The (110) surface of Sr2RuH6 in Fm-3m (10.6 Å film) was studied in rVV10, where its valence band maximum below the vacuum level equals 3.96 eV.

the lanthanum orthoantimonate (001) surface in C2/c (4.1 Å thick film) was studied in r²SCAN, where its valence band maximum below the vacuum level equals 5.65 eV.

the BiMoO4 (010) surface in Pnc2 (8.1 Å thick film) was studied in HSE06 (remark: doubtful: this k-mesh is coarse for a metal), where its valence band maximum below the vacuum level equals 5.16 eV.

An ultrathin sheet of Ge4Se3Te in P2_1/m (1L nanosheet) was studied in rev-vdW-DF2, where its valence band maximum below the vacuum level equals 4.66 eV.

the K2TeBr4I2 (001) surface in C2/m (6.4 Å thick film) was studied in vdW-DF-cx, where its valence band maximum below the vacuum level equals 6.02 eV.

The (11-20) surface of NaLiCuF6 in P312 (7.5 Å film) was studied in HSE03 (remark: doubtful: this k-mesh is coarse for a metal), where its valence band maximum below the vacuum level equals 8.92 eV.

The Sb_S defect in a sheet of SnSSe (1 of 12 replaced) was studied in HSE06 (remark: doubtful), where its valence band maximum below the vacuum level equals 6.36 eV.

Within rVV10, a sheet of HfSeHBr in R3m (2 layers) (remark: doubtful) is found to have a valence band maximum below the vacuum level of 6.24 eV.

the AlGa3PAs3 (11-20) surface in P3m1 (5.9 Å thick film) was studied in HISS+SOC, where its valence band maximum below the vacuum level equals 6.11 eV.

the RbGeF2Cl (010) surface in P2_1/m (9.0 Å thick film) was studied in vdW-DF-C09, where its valence band maximum below the vacuum level equals 5.75 eV.

Within HSE06, the (110) surface of InHBr in C2/m (12.7 Å film) (remark: doubtful: the cells may differ in a second way, such as a distortion that only some of them made, so their differences needn't come from the stated change) is found to have a valence band maximum below the vacuum level of 5.87 eV.

Within r²SCAN, the TeSe5 (100) surface in C2 (10.5 Å thick film) is found to have a valence band maximum below the vacuum level of 5.93 eV.

Within r²SCAN+D3(BJ)-ATM, an ultrathin sheet of GaInSeTe (remark: doubtful) is found to have a valence band maximum below the vacuum level of 5.48 eV.

Within r²SCAN+rVV10, an ultrathin sheet of silicon ditelluride in P2_1/c (1L nanosheet) is found to have a valence band maximum below the vacuum level of 5.34 eV.

An ultrathin sheet of cobalt trichloride in P-31m (3-layer-thick film) was studied in r²SCAN, where its valence band maximum below the vacuum level equals 7.10 eV.

Within WC, the Ag2MgGeTe4 (100) surface in I-42m (12.7 Å thick film) is found to have a valence band maximum below the vacuum level of 5.40 eV.

the Ti2Te3 (010) surface in C2/m (7.5 Å thick film) was studied in TM, where its valence band maximum below the vacuum level equals 4.41 eV.

the SnPb3S4 (010) surface in P2_1/m (4.1 Å thick film) was studied in r²SCAN, where its valence band maximum below the vacuum level equals 4.93 eV.

the AlCaSiH (11-20) surface in P3m1 (4.1 Å thick film) was studied in HSE06, where its valence band maximum below the vacuum level equals 4.14 eV.

An ultrathin sheet of Mo3S2SeTe3 in Cm (1L nanosheet) was studied in optB86b-vdW (remark: doubtful), where its valence band maximum below the vacuum level equals 5.55 eV.

Within PBEsol, the cesium sodium iron chloride double perovskite (110) surface (7.3 Å thick film) is found to have a valence band maximum below the vacuum level of 6.01 eV.

A (10-10) film of MgSc2SnO6 (about 9 Å thick (on the ordered crystal's own axes)) was studied in HSE06, where its valence band maximum below the vacuum level equals 6.17 eV.

Within HSEsol, the RuLiRbF6 (11-20) surface in P312 (7.9 Å thick film) is found to have a valence band maximum below the vacuum level of 7.25 eV.

Within LAK, the Al2BAs3 (010) surface in Imm2 (17.1 Å thick film) is found to have a valence band maximum below the vacuum level of 4.89 eV.

Within r²SCAN, the (110) surface of NaAlF4 in Cmcm (3.5 Å film) is found to have a valence band maximum below the vacuum level of 8.69 eV.

the Zn2KRbP2 (11-20) surface in P-3m1 (4.0 Å thick film) was studied in r²SCAN, where its valence band maximum below the vacuum level equals 3.16 eV.

The (0001) surface of Sr3CoC3N3 in P63/m (8.0 Å film) was studied in HSE06, where its valence band maximum below the vacuum level equals 2.21 eV.

The (100) surface of MgGa2GeO6 in C2/c (8.3 Å film) was studied in r²SCAN+D3(BJ), where its valence band maximum below the vacuum level equals 7.73 eV.

The (001) surface of GeTe2 in C2/c (11.5 Å film) was studied in HSE12s (remark: doubtful: this k-mesh is coarse for a metal), where its valence band maximum below the vacuum level equals 5.85 eV.

the SnAg2RaSe4 (001) surface in I222 (8.5 Å thick film) was studied in HISS, where its valence band maximum below the vacuum level equals 6.01 eV.

Within PBEsol, the IrKS2 (11-20) surface in R-3m (7.4 Å thick film) is found to have a valence band maximum below the vacuum level of 3.68 eV.

The (100) surface of SrGaAlSe4 in P4/nbm (3.8 Å film) was studied in r²SCAN+D3(BJ)-ATM, where its valence band maximum below the vacuum level equals 6.02 eV.